Crystal & Case & Functional & Remark & Result \\
\hline
amorphous Al2O3 surface bearing 7.2 OH groups per nm² & reaction O-H* + WCl5 → O-WCl4* + HCl at a full inhibitor layer of bis(dimethylamino)dimethylsilane (bound by SiMe2(NMe2)2 + H* → SiC4H12N* + C2H7N; 1.8 per nm²), supercell area of 1.11 nm² & r2SCAN+rVV10 & one patch of a glass that a learned potential made; the slab has a lower form & TS bond length of the reacting H–Cl pair 1.51 Å; TS bond length of the reacting W–O pair 1.87 Å; TS bond length of the reacting O–H pair 1.27 Å; TS bond length of the reacting W–Cl pair 2.63 Å \\
amorphous Ta2O5 surface bearing 4.7 OH groups per nm² & reaction [C6H5N]H* + HfCl4 → [C6H5N]HfCl3* + HCl at a full inhibitor layer of aniline (bound by aniline + OH* → C6H6N* + H2O; 3.9 per nm²), supercell area of 1.27 nm² & r2SCAN+rVV10 & one patch of a glass that a learned potential made; the slab has a lower form & TS bond length of the reacting H–Cl pair 1.33 Å; TS bond length of the reacting Hf–N pair 2.10 Å; TS bond length of the reacting N–H pair 1.96 Å; TS bond length of the reacting Hf–Cl pair 2.71 Å \\
a-SiO2 in the dried state (surface concentration of free OH: 1.4/nm²) with Si sites that are strained and exposed & reaction O-H* + HfCl4 → O-HfCl3* + HCl at a full inhibitor layer of aniline (bound by aniline → C6H6N* + H*; 1.4 per nm²), supercell area of 1.45 nm² & r2SCAN+rVV10 & one patch of a glass that a learned potential made; the slab has a lower form & TS bond length of the reacting H–Cl pair 1.42 Å; TS bond length of the reacting Hf–O pair 2.10 Å; TS bond length of the reacting O–H pair 1.42 Å; TS bond length of the reacting Hf–Cl pair 2.71 Å \\
β-Si3N4(0001) with 6.0 OH and 6.0 NH per nm² & reaction O-H* + HfCl4 → O-HfCl3* + HCl at a full inhibitor layer of bis(dimethylamino)dimethylsilane (bound by SiMe2(NMe2)2 + H* → SiC4H12N* + C2H7N; 2.0 per nm²), 1.50 nm² cell & r2SCAN+rVV10 & the slab has a lower form & TS bond length of the reacting H–Cl pair 1.34 Å; TS bond length of the reacting Hf–O pair 2.07 Å; TS bond length of the reacting O–H pair 1.65 Å; TS bond length of the reacting Hf–Cl pair 2.63 Å \\